r2SCAN+rVV10 run on monoclinic ZnSiO3(100)/orthorhombic SiS2(100) interface finished: work of separation W_sep = 0.29 J/m2, shortest distance across the interface = 2.40 Å, interfacial dipole = 1.34 eV
r2SCAN+rVV10 with HSE06 band edges run on Pnma GeS(001) on I4/mmm CsAuCl3(112) finished: hole barrier from GeS into CsAuCl3 = 0.95 eV, electron barrier from CsAuCl3 into GeS = 1.80 eV
r2SCAN+rVV10 run on Al2SiO5(001) with a Ru(0001) overlayer finished: interlayer distance at the interface = 1.99 Å
r2SCAN+rVV10 run on Pm-3m LaSn3(110) on Ia-3 La2O3(110) (remark: this method failed a lab check: work of separation) finished: work of separation W_sep = 0.95 J/m2
r2SCAN+rVV10 run on Fm-3m YP(100) on I4/mmm Ba2PbO4(001) finished: shortest distance across the interface = 2.09 Å, interfacial dipole = 1.17 eV
r2SCAN+rVV10 run on orthorhombic ScAlN2(010) [wurtzite (10-10)]/ferroelectric orthorhombic ZrO2(100) interface finished: work of separation W_sep = 2.03 J/m2, shortest distance across the interface = 2.05 Å, interfacial dipole = -2.06 eV
r2SCAN with HSE06 band edges run on a-Al2O3 covered by CdGa (remark: a learned potential made the glass; doubtful) finished: Schottky barrier to the valence band = 4.528 eV
DFT (r2SCAN) run on a-HfSiO4 covered by AlCr (remark: a learned potential made the glass) finished: workfunction of the detached gate metal = 4.212 eV, unrelaxed work of adhesion = 1.154 J/m2